TaCo2In (P4/mmm) by PBEsol+DMFT => largest lasting moment of a d shell in the paramagnet 0.398 μB, largest instantaneous moment of a d shell 1.450 μB, mass enhancement of the quasiparticles 1.629
Co2ZrSi2 (I4/mmm) by PBEsol+DMFT => largest lasting moment of a d shell in the paramagnet 0.133 μB, largest instantaneous moment of a d shell 1.354 μB, mass enhancement of the quasiparticles 1.230
MnPd2PtNi4 (P4/mmm) by PBEsol+DMFT => largest lasting moment of a d shell in the paramagnet 3.838 μB, largest instantaneous moment of a d shell 3.949 μB
HfMoSn2Se8 (C2/m), -0.75% biaxial strain in the (010) plane by PBEsol+DMFT => largest lasting moment of a d shell in the paramagnet 1.299 μB, largest instantaneous moment of a d shell 2.150 μB, mass enhancement of the quasiparticles 1.922
NbFe2Si (Fm-3m) by PBEsol+DMFT => largest lasting moment of a d shell in the paramagnet 0.607 μB, largest instantaneous moment of a d shell 1.742 μB, mass enhancement of the quasiparticles 1.980
Zr2TiPtS8 (P2/m) by PBEsol+DMFT => largest lasting moment of a d shell in the paramagnet 0.042 μB, largest instantaneous moment of a d shell 1.395 μB
Ca4FeNi2C5 (C2/m), +3% biaxial strain in the (001) plane by PBEsol+DMFT (remark: not the ground state) => largest lasting moment of a d shell in the paramagnet 2.109 μB, largest instantaneous moment of a d shell 2.412 μB
CuO (P3m1) by PBEsol+DMFT => largest lasting moment of a d shell in the paramagnet 0.938 μB, largest instantaneous moment of a d shell 0.973 μB
Co3PtNi2 (P3m1) by PBEsol+DMFT => largest lasting moment of a d shell in the paramagnet 1.063 μB, largest instantaneous moment of a d shell 1.712 μB, mass enhancement of the quasiparticles 2.403
FeCu2Al4 (R-3m) by PBEsol+DMFT => largest lasting moment of a d shell in the paramagnet 0.396 μB, largest instantaneous moment of a d shell 1.660 μB, mass enhancement of the quasiparticles 1.361
Sc3CoIn (P6_3/mmc), uniaxially strained by -1.6% along [1-100] by PBEsol+DMFT => largest lasting moment of a d shell in the paramagnet 0.023 μB, largest instantaneous moment of a d shell 1.368 μB, mass enhancement of the quasiparticles 1.024
NbSbTe (P4/nmm), with the lattice vectors of PuSbTe by PBEsol+DMFT => largest lasting moment of a d shell in the paramagnet 0.535 μB, largest instantaneous moment of a d shell 1.872 μB, mass enhancement of the quasiparticles 1.345